Calculated properties

[RPBE//r2SCAN+rVV10] ScF3(100) surface at a six-coordinate site, reaction Sc* + CO(g) → Sc(CO)* at a top Sc atom (originally bonded to 6 F), 1.62 nm² cell (remark: not checked against measurements; a state may be metastable): reaction energy of the ligand uptake step = 0.13 eV
[rev-vdW-DF2] AbA Ba-stacked BP on WSSe, with the WSSe atomic planes Se, W, S from the bottom up, sites lettered from the bottom, anions in capitals, strained to a common lattice (remark: not checked against measurements): VBM relative to the vacuum level above = -5.350 eV, CBM vs. vacuum (top surface) = -4.377 eV
[RPBE//rev-vdW-DF2] reaction AlH3(N(CH3)3)* → AlH2(N(CH3)3)* + H* on Al-terminated Al3Ti(110) precovered with 15.0 F per nm², 1.4 nm² cell (remark: the surface itself rearranges; the layer rearranges into a lower form than its reference; an adsorbed state may be short-lived; it may split as it lands; the layer has a lower arrangement that the search missed; the barrier may be far too high, as the path may not begin at the reactant's lowest pose; counts from the reactant's rearranged layer; the top may be too high, as its layer is in a higher form than the reactant's; may include a further rebuilding of the surface): E_TS − E_IS, with the adsorbed reactant as initial state = 1.52 eV
[transition-state theory with Eckart tunneling on ωB97M-V//ωB97X-D3(BJ)] gas-phase silylation Ni(tmeda)Cl2 + SiH4 → Ni(tmeda)(SiH3)Cl + HCl, tmeda: tetramethylethylenediamine (remark: not checked against measurements; needs a change of spin, so may be far slower): log10 k_HPL (triplet pathway, T = 100 °C, k in cm³/molecule/s) = -35.5, log10 k_HPL (triplet pathway, T = 200 °C, k in cm³/molecule/s) = -30.8, log10 k_HPL (triplet pathway, T = 300 °C, k in cm³/molecule/s) = -27.7, log10 k_HPL (triplet pathway, T = 400 °C, k in cm³/molecule/s) = -25.5
[transition-state theory on HSE06-D3(BJ)//r2SCAN+rVV10 with a CCSD(T) cluster correction] otherwise H-covered Ge(001)-2×1, reaction GeH2* → Ge* + H2(g) (elimination from an adsorbed fragment; the group's H leaves with one of its own H atoms) bridging the two atoms of one dimer (Ge and Ge), 2.56 nm² cell (remark: not checked against measurements; the surface rearranged as it relaxed): log10 of the rate constant in s⁻¹ at 300 °C = 2.8, log10 of the rate constant in s⁻¹ at 400 °C = 4.3, log10 of the rate constant in s⁻¹ at 500 °C = 5.5
[rev-vdW-DF2] reaction AlH3(N(CH3)3)* → AlH3* + N(CH3)3* on Rh(111) precovered with 11.9 Al per nm², 1.01 nm² cell (remark: the barrier may be too high, as the path starts above the reactants' lowest state; the saddle has no imaginary mode on a rigid slab; the surface itself rearranges; the layer rearranges into a higher form than its reference, and a lower one may exist; the search may have missed a lower arrangement of the layer; the saddle is mainly another motion than the bond's breaking; further bonds break past the saddle): breaking Al-N bond distance at the TS = 2.30 Å, net Bader charge of the adsorbate at the transition state = -0.65 e, zero-point energy correction to the forward activation energy = 0.02 eV
[RPBE//rev-vdW-DF2] CH3CH2I adsorbed on Mo(110) precovered with 4.5 N(CH3)2 per nm², 1.12 nm² cell (remark: the same calculation in rev-vdW-DF2 missed its lab check on clean surfaces; the program warned about an electronic state; the layer rearranges into a higher form than its reference, and a lower one may exist): ΔE_ads (negative for stable adsorption) = 0.66 eV, change in adsorption energy relative to the clean surface (positive = weaker binding) = 1.21 eV
[r2SCAN] amorphous InGaZnO_x (In/Ga/Zn molar ratio 2/1/2), O atom (bonded to 2 In and 2 Zn at 2.02 to 2.56 Å), defect-free, quenched sample 6 (remark: such values missed their lab check; a learned potential made the glass): ¹⁷O quadrupolar coupling constant C_Q = 4.01 MHz, η (EFG) = 0.81